Formula	Case	Method	Remark	Result
amorphous InGaZnO4 after 0.9 per nm² O-to-2 F replacements on the bare surface	recoil ejection of GaF from the surface, kick along the outward normal to the group GaF as a whole with ligands that it shared with its neighbours, which has 3 Ga-O, 1 Ga-F and 1 F-In bonds to the surface and whose Ga lies 1.48 Å below the highest atom, 1.16 nm² cell at 0 K, one trajectory after a recoil of 17.18 eV	r2SCAN molecular dynamics	a learned potential made the glass	GaFO desorption angle, measured from the normal as it comes clear 43 deg; translational kinetic energy of GaFO parallel to the surface at the moment of escape 0.77 eV; kinetic part of the GaFO rovibrational energy at escape 0.64 eV; kinetic energy Ek of the slab as the GaFO comes free of the surface 2.98 eV; largest displacement of any substrate atom when the GaFO fragment breaks free of the surface 2.83 angstrom
(-111) surface of monoclinic HfO2, originally clean, then Cl-substituted (O replaced by 2 Cl, 5.3 per nm²)	recoil ejection of HfCl3 from the surface, 1.31 nm² cell, 0 K, one simulation of a 1.694 eV kick along the outward normal to the whole HfCl3 unit, which is anchored by 3 Hf-Cl bonds and whose Hf sits 1.59 Å below the top atom	r2SCAN molecular dynamics	may be off, as the trajectory didn't conserve energy well	HfCl4 desorption angle, measured from the normal as it comes clear 21 deg; translational kinetic energy of HfCl4 parallel to the surface at the moment of escape 0.02 eV; kinetic part of the HfCl4 rovibrational energy at escape 0.11 eV; kinetic energy Ek of the slab as the HfCl4 comes free of the surface 0.25 eV; largest displacement of any substrate atom when the HfCl4 fragment breaks free of the surface 0.55 angstrom